A complex of a vacancy on the zirconium sublattice and a vacancy on the oxygen sublattice in zirconium silicate [#141] (charge 0, atom: O with 1 O at 1.49 Å and 1 Si at 1.70 Å, 1.9 Å from the defect) was studied in PBEsol ΔSCF on r2SCAN geometries (remark: such values missed their lab check; less sure, as charge may have moved towards the hole), where its O 1s binding energy shift with respect to the pristine bulk equals 1.73 eV.
Within HSE06 ΔSCF on r2SCAN+rVV10 geometries, an O atom (in C2H7O3Si; bonded to C and Si; one of 2 alike) of the adsorbed product of the step O-Si(nPr)(OMe)2* + H2O → O-Si(OH)(OMe)2* + C3H8 (earlier: Si(nPr)(OMe)3 binds at O-H and loses OMe as MeOH) on α-cristobalite SiO2(101) with 4.9 single silanols per nm² (coverage 0.61 per nm²) (remark: not checked against measurements; the product may have lower forms) is found to have a core-level O 1s binding-energy shift (relative to O bonded to C and Si in gaseous Si(nPr)(OMe)3) of 0.45 eV.
A complex of a vacancy on the zirconium sublattice and a chlorine-on-oxygen substitution in monoclinic zirconia (charge -1, on the O site with 3 Zr at 2.05 to 2.16 Å, atom: O with 1 Cl at 1.67 Å and 2 Zr at 2.17 to 2.36 Å, 1.7 Å from the defect) was studied in r2SCAN ΔSCF (remark: such values missed their lab check), where its oxygen 1s core-electron binding energy minus its value at the same site in the defect-free lattice equals 2.06 eV, its O 1s XPS chemical shift vs. the mean of all oxygen sites in the defect-free crystal equals 1.83 eV, its initial-state term of ΔEB(O 1s) (defective minus perfect crystal, same site) equals 2.00 eV and its core-hole screening component of the oxygen 1s XPS chemical shift vs. the same crystallographic site in the defect-free crystal equals 0.06 eV.
An O atom (bonded to 3 Al at 1.80 to 1.83 Å; 4.6 Å from the defect's centre; 0.2 Å into the amorphous Al2O3 from the interface) at an O vacancy (charge 0; 2.2 Å into the amorphous InGaZn4O7 from the interface) in a stack of amorphous InGaZn4O7 capped with amorphous Al2O3 was studied in HSE06 ΔSCF (remark: atoms' shifts narrowly missed their lab check; one small model of the interface), where its O 1s chemical shift relative to the same atom in the absence of the defect equals -0.03 eV.
Within r2SCAN ΔSCF, an O atom (neighbours In at 2.20 Å (which has 4 O), In at 2.23 Å (6 O), In at 2.32 Å (5 O), In at 2.42 Å (5 O); 2.43 Å from the defect) at an O vacancy holding one H (charge +1; as H on metal; the missing O was bonded to 3 In; nearest metals In at 2.1 Å, In at 2.2 Å, In at 2.3 Å, In at 3.1 Å and In at 3.2 Å) in amorphous-phase In2O3 (remark: not checked against measurements; a learned potential made the glass; without the cell's charged background, about 0.2 eV higher per unit of positive charge) is found to have a ΔEB(O 1s) with respect to the pristine-film O average of -0.35 eV.
Within r2SCAN ΔSCF on HSE06 geometries, an O atom (bonded to 2 Si at 1.61 to 1.64 Å with an angle of 149°; 2.4 Å from the defect's centre; 0.4 Å into the amorphous SiO2 from the interface) at interstitial H (charge +1; 0.6 Å into the Si from the interface) in a stack of SiO2 on Si(110) (remark: atoms' shifts narrowly missed their lab check; one small model of the interface) is found to have an O 1s chemical shift relative to the same atom in the absence of the defect of 0.78 eV.
Within HSE06 ΔSCF on r2SCAN geometries, an O atom (neighbours Zn at 2.02 Å (which has 4 O), In at 2.12 Å (5 O), In at 2.16 Å (5 O), Zn at 2.26 Å (4 O); 1.61 Å from the defect) at an O vacancy (charge +2; the missing O was bonded to 2 In and 2 Zn; nearest metals Zn at 2.1 Å, Zn at 2.2 Å, In at 2.3 Å, In at 2.8 Å and In at 3.3 Å) in a-InZnO (In:Zn = 1:1) (remark: not checked against measurements; a learned potential made the glass; without the cell's charged background, about 0.2 eV higher per unit of positive charge) is found to have a ΔEB(O 1s) with respect to the pristine-film O average of 1.05 eV.
A complex of hydrogen at an interstitial site and an aluminum-on-germanium substitution in quartz-type germanium dioxide (charge 0, atom: O with 1 Ge at 1.71 Å and 1 Al at 1.73 Å, 1.7 Å from the defect) was studied in HSE06 ΔSCF on r2SCAN geometries (remark: such values missed their lab check), where its O 1s binding energy shift with respect to the pristine bulk equals -0.89 eV.